At the DFT-r2SCAN level, the La$_2$Cu$_2$Sn(201) surface (P4/mbm) shows a surface energy of 0.85 J/m2. According to r²SCAN+rVV10, the GaHf$_3$N$_2$(10$\bar{1}$2) surface (P6$_3$/mmc) has a surface energy of 2.25 J/m2. At the DFT-r2SCAN level, the alpha-ThSi2-type lanthanum digermanide(105) surface shows a surface energy of 0.61 J/m2. According to r²SCAN+rVV10, the CuHg$_2$AlTe$_4$(103) surface (I$\bar{4}$) has a surface energy of 0.45 J/m2. At the DFT-r2SCAN level, the Zr$_2$SnN(10$\bar{1}$2) surface (P6$_3$/mmc) shows a surface energy of 1.50 J/m2. According to r²SCAN+rVV10, the C$_6$H$_{12}$O(010) surface (Pc) has a surface energy of 0.11 J/m2. At the DFT-r2SCAN level, the Al$_3$BC$_3$(0001) surface (P6$_3$/mmc) (remark: may be polar) shows a surface energy of 2.13 J/m2. At the DFT-r2SCAN level, the CuZn$_{18}$W$_{17}$N$_{36}$(20$\bar{1}$) surface (P3m1) shows a surface energy of 1.98 J/m2.